First-principles data

Crystal & Symmetry & Functional & Result \\
\hline
Ta$_{2}$HfSb & Cmcm, orthorhombic & r²SCAN & field gradient Vzz (Hf) -15.7 ×10²¹ V/m²; field gradient's asymmetry (Hf) 0.64; quadrupole coupling size (Hf) 1280 MHz; highest NQR line (Hf) 262 MHz; field gradient Vzz (Sb) 2.90 ×10²¹ V/m²; field gradient's asymmetry (Sb) 0.24 \\
BaSrCa2In2 & P-3m1 & r²SCAN & mean Bader basin volume (Ba) 34.7 Å³; mean Bader basin volume (Sr) 24.3 Å³; mean Bader basin volume (Ca) 19.0 Å³; mean Bader basin volume (In) 63.1 Å³ \\
Ga$_{2}$ZnRh$_{5}$Y$_{2}$ & P4/mbm, tetragonal & r²SCAN & field gradient Vzz (Y) -5.43 ×10²¹ V/m²; field gradient's asymmetry (Y) 0.65; field gradient Vzz (Zn) 0.41 ×10²¹ V/m²; field gradient's asymmetry (Zn) 0.00; quadrupole coupling size (Zn) 1.20 MHz; highest NQR line (Zn) 0.360 MHz \\
Ca2Ag3Au2 & C2/m & r²SCAN & reflectance (450 nm) 59 %; reflectance (550 nm) 62 %; reflectance (633 nm) 63 %; reflectance (650 nm) 65 % \\
Mg7Sb & Fm-3m & r²SCAN & unscreened plasma energy of free electrons 5.61 eV; lowest plasmon 11.97 eV; plasmonic quality −ε1/ε2 at 633 nm 0.49; sunlight absorbed by an opaque piece 24 %; daylight through a 10 nm film 12 %; mean interband ε2 from 800 to 2500 nm 54 \\
Cs2RbNbBr8 & P2/m & r2SCAN+rVV10 & mean electron mass 3.80 m_e \\
Co$_{2}$Ti$_{3}$Zr$_{4}$ & C2/m, monoclinic & r²SCAN & field gradient Vzz (Co) 6.53 ×10²¹ V/m²; field gradient's asymmetry (Co) 0.36; quadrupole coupling size (Co) 66.3 MHz; highest NQR line (Co) 14.0 MHz \\
AlZn$_{4}$Cu$_{3}$La$_{2}$ & P$\bar{4}$m2, tetragonal & r²SCAN & electrons per atom (filled shells, Zn 3d) 9.9; band centre from the Fermi level (filled shells, Zn 3d) -7.35 eV; electrons per atom (filled shells, Al 3p) 2.9; band centre from the Fermi level (filled shells, Al 3p) -2.49 eV \\
Au$_{2}$AgPt & Cm, monoclinic & r²SCAN & mean Bader basin volume (Pt) 17.6 Å³; mean Bader basin volume (Ag) 14.8 Å³; mean Bader basin volume (Au) 17.4 Å³ \\
ordered RhSn$_{0.5}$Ge$_{0.5}$ & P2$_{1}$/c, monoclinic & r²SCAN & energy of formation -0.55 eV/atom \\
C21H15NS2 & P-1 & r2SCAN+rVV10 shifted to the HSE06 gap & computed onset above band gap 0.10 eV; onset of direct absorption at 10 per μm 2.93 eV; direct absorption at 589 nm 0.00 per μm; efficiency of an ideal solar cell 0.5 μm thick by direct absorption 6.6 % \\
Ga$_{3}$AuCu$_{4}$Y$_{2}$ & P$\bar{4}$m2, tetragonal & r²SCAN & states at the Fermi level per eV per atom of its element (Y 4d) 0.94; states at the Fermi level per eV per atom of its element (Cu 3d) 0.14; states at the Fermi level per eV per atom of its element (Au 5d) 0.12; states at the Fermi level per eV per atom of its element (Ga 4s) 0.042; states at the Fermi level per eV per atom of its element (Ga 4p) 0.66 \\
IrNb$_{2}$Ti$_{8}$ & C2/m, monoclinic & r²SCAN & computed band gap with spin-orbit coupling 0.00 eV \\
Al$_{6}$La & P4/nbm, tetragonal & r²SCAN & mean Bader basin volume (La) 23.3 Å³; mean Bader basin volume (Al) 20.1 Å³ \\
Co$_{12}$Hf$_{2}$B$_{7}$ & P$\bar{6}$, hexagonal & r²SCAN & energy of formation -0.30 eV/atom \\
Ni$_{3}$Ag$_{2}$Cl$_{8}$ & C2/m, monoclinic & r2SCAN+U & hole mass (along b) 1.4 m_e; hole mass (along a) 2.8 m_e; hole mass (normal to the ab plane) 43 m_e \\
RuAc$_{2}$KO$_{5}$ & P4/mbm, tetragonal & r²SCAN & mean Bader charge (K) 0.84 e; mean Bader charge (Ac) 2.23 e; mean Bader charge (Ru) 1.30 e; mean Bader charge (O) -1.32 e \\
LaRh3P2 & C2/m & r²SCAN & elastic constant (C11) 279 GPa; elastic constant (C12) 116 GPa; elastic constant (C13) 134 GPa; elastic constant (C22) 253 GPa; elastic constant (C23) 134 GPa; elastic constant (C33) 246 GPa \\
Zn$_{2}$Tl$_{2}$CsCl$_{7}$ & R32, rhombohedral & r2SCAN+SOC & valence spin splitting 6 meV; valence spin splitting coefficient α 0.08 eV Å; conduction spin splitting 11 meV \\
MnTaY$_{2}$Si$_{2}$ & P$\bar{4}$m2, tetragonal & r²SCAN & sizes of spin moments (with spin-orbit coupling, Ta) 0.33 μB; sizes of spin moments (with spin-orbit coupling, Mn) 3.17 μB; net spin moment (with spin-orbit coupling) 3.30 μB per formula unit \\
GdSeCl & Pmmn & r2SCAN+rVV10 shifted to the HSE06 gap & refractive index at long wavelengths 2.20; electronic permittivity 4.85; refractive index at 589 nm 2.32; birefringence at long wavelengths 0.248; birefringence at 589 nm 0.328; Abbe number 13 \\
Ga$_{2}$Rh$_{2}$Y & I4/mmm, tetragonal & r²SCAN & interband ε2 (3 eV) 7.9; interband ε2 (5 eV) 6.7 \\
ZnNi$_{4}$La & Cmmm, orthorhombic & r²SCAN & field gradient Vzz (La) 6.71 ×10²¹ V/m²; field gradient's asymmetry (La) 0.12; quadrupole coupling size (La) 33.4 MHz; highest NQR line (La) 7.15 MHz; field gradient Vzz (Zn) -6.72 ×10²¹ V/m²; field gradient's asymmetry (Zn) 0.98 \\
GdCI & C2/m, monoclinic & r2SCAN+rVV10 & net moment 0.00 μB/atom \\
ZnRu$_{2}$Ta & Fm$\bar{3}$m, cubic & r²SCAN & plasma frequency 4.82 eV; rms Fermi velocity 3.92 ×10⁵ m/s; resistivity times mean free path 9.02 ×10⁻¹⁶ Ω m² \\
NbTlF$_{6}$ & Fm$\bar{3}$m, cubic & r²SCAN & gap slope with pressure -509 meV/GPa; computed gap slope with log volume 7.59 eV; computed least direct gap slope with log volume 7.59 eV; hydrostatic bulk modulus 14.9 GPa \\
U$_{3}$MgTl$_{4}$Te$_{8}$ & R$\bar{3}$m, rhombohedral & r2SCAN+rVV10 & states at the Fermi level per eV per atom of its element (Tl 6s) 0.001; states at the Fermi level per eV per atom of its element (Tl 6p) 0.022; states at the Fermi level per eV per atom of its element (U 6d) 0.12; states at the Fermi level per eV per atom of its element (U 5f) 0.70; states at the Fermi level per eV per atom of its element (Te 5s) 0.002; states at the Fermi level per eV per atom of its element (Te 5p) 0.064 \\
Zr$_{4}$MgS$_{8}$ & C2/m, monoclinic & r²SCAN & reflectance (450 nm) 36 %; reflectance (550 nm) 28 %; reflectance (633 nm) 20 %; reflectance (650 nm) 19 % \\
NiMn$_{2}$CrN & P$\bar{4}$m2, tetragonal & r²SCAN & volume 11.7 Å³/atom \\
SnNi$_{2}$Sc$_{2}$ & P4/mbm, tetragonal & r²SCAN & bulk modulus 112 GPa \\
GaY$_{2}$Ge$_{2}$ & P4/mbm, tetragonal & r²SCAN & shear modulus 24.6 GPa; Young's modulus 66.3 GPa; Poisson ratio 0.35; density 6.01 g/cm³; hydrostatic bulk modulus 72.1 GPa; universal anisotropy index 9.9 \\
Y$_{2}$Ca$_{3}$Si$_{3}$O$_{12}$ & Ia$\bar{3}$d, cubic & r²SCAN & volume 12.3 Å³/atom \\